Task: estimate the detailed balance with unit sticking on r²SCAN+rVV10//rev-vdW-DF2 result for SiH3CH3/TiSi(210) (Si termination, lattice parameters b < c < a) (remark: the same calculation in rev-vdW-DF2 missed its lab check on binding energies).
Answer: log10 of the desorption rate constant in s⁻¹ (200 °C) 4.2, log10 of the desorption rate constant in s⁻¹ (300 °C) 6.3 and log10 of the desorption rate constant in s⁻¹ (400 °C) 7.8

Task: estimate the optB88-vdW//rev-vdW-DF2 result for the elementary step CH3N(CH3)CH2CHN(CH3)CH3* + * → CH3N(CH3)CH2CN(CH3)CH3* + H* on Co(0001) (remark: not checked against measurements).
Answer: reaction energy (each species adsorbed separately) -0.15 eV

Q: What does DFT (r2SCAN) give for S on N's site in wurtzite AlN in P63mc (in its lowest form at each charge) (remark: not checked against measurements)?
A: The lowest principal value of the elastic dipole (positive if it expands the crystal) (charge 0) is 17.5 eV, the middle principal value of the elastic dipole (positive if it expands the crystal) (charge 0) is 18.7 eV and the highest principal value of the elastic dipole (positive if it expands the crystal) (charge 0) is 21.3 eV.

Q: What does transition-state theory on rev-vdW-DF2//r²SCAN+rVV10 give for the reaction O-H* + SiHCl3 → O-SiCl3* + H2 (first ligand exchange) on α-cristobalite SiO2(101) with 4.9 single silanols per nm² (1.63 nm² cell) (remark: r2SCAN+rVV10 missed its lab check on barriers)?
A: The log10 of the rate constant of crossing the barrier in s⁻¹ (from the adsorbed state, 300 °C) is -0.1 and the log10 of the rate constant of crossing the barrier in s⁻¹ (from the adsorbed state, 400 °C) is 1.6.

Q: What does HSE06 ΔSCF on r²SCAN+rVV10 geometries give for a surface Si atom (bonded to 3 N, and to C of the adsorbate; 0.3 Å below the adsorbate-free surface's top heavy atom; one of 2 alike) beside intact adsorbed AlMe3 on clean β-Si3N4(0001) slab (adsorbate coverage of 0.67 per nm²) (remark: its lab check passed, but had no case like this; the surface is metastable, as it has a lower form; at best metastable, as a reacted form is lower)?
A: The core-level Si 2p3/2 binding energy (from the vacuum level of the adsorbate-free surface, calibrated to one measured line) is 106.75 eV and the core-level Si 2p3/2 binding-energy shift (relative to the substrate's own line) is -0.06 eV.

Q: What does optB88-vdW//rev-vdW-DF2 give for TaCl4 adsorbed on N-terminated ε-TaN(10-11) (remark: the same calculation in rev-vdW-DF2 missed its lab check)?
A: The adsorption energy (negative if bound) is -5.17 eV and the formation energy (against Ta(s), HCl(g) and H2(g)) is -7.74 eV.

Task: estimate the transition-state theory on optB88-vdW//r²SCAN+rVV10 result for the reaction [C8H17S]* + MoO2Cl2 → Cl* + [C8H17S]MoO2Cl at a full inhibitor layer of 1-octanethiol (bound by OctSH + OH* → C8H17S* + H2O; 4.5 per nm²) on a-Al2O3 slab with 7.2 surface OH per nm² (supercell area 1.11 nm², p_gas = 10 Pa) (remark: not checked against measurements; one patch of a glass that a learned potential made; the slab has a lower form; with estimated vibrations).
Answer: Arrhenius activation energy of desorption of the gaseous product (400 °C) 1.44 eV and log10 of the rate constant of desorption of the gaseous product in s⁻¹ (400 °C) 8.6

Q: What does scalar-relativistic Hartree-Fock give for an isolated system of one neutral magnesium atom and one neutral iridium atom (for the lowest-energy unrestricted determinant found) (remark: unlike r2SCAN's)?
A: The net number of unpaired spins (0.7 Å apart) is 5, the net number of unpaired spins (1.5 Å apart) is 3, the net number of unpaired spins (1.6 Å apart) is 3, the net number of unpaired spins (1.8 Å apart) is 3 and the net number of unpaired spins (2 Å apart) is 3.